DFT results

According to rev-vdW-DF2, AlHF(a) → AlF(a) + H(a) on the Mo(110) facet (remark: this method missed its lab check) has a forward activation barrier from the adsorbed reactant of 0.04 eV.
According to optB88-vdW//rev-vdW-DF2, the reaction Ru(C2H5)Cp(CO)2* → Ru(C2H4)Cp(CO)2* + H* on Ru(0001) precovered with 3.1 C2H5 per nm² (1.59 nm² cell) (remark: the same calculation in rev-vdW-DF2 missed its lab check on clean surfaces' barriers; the barrier may be too high, as the path starts above the reactants' lowest state) has a forward activation barrier from the adsorbed reactant of 1.07 eV, an apparent activation energy relative to the gas-phase reactant of -1.68 eV and a TS energy shift, covered minus clean surface, gas-referenced of 0.20 eV.
According to RPBE//rev-vdW-DF2, the elementary step CHCO* → CHC* + O* on O-covered Rh(111) with 6.0 preadsorbed O atoms per nm² (surface cell area 1.01 nm²) (remark: the barrier may be too high, as the path starts above the reactants' lowest state; the layer rearranges into a higher form than its reference, and a lower one may exist) has a forward activation barrier from the adsorbed reactant of 2.76 eV, a reverse Ea relative to isolated adsorbed products of 1.34 eV and a TS energy shift, covered minus clean surface, gas-referenced of 1.31 eV.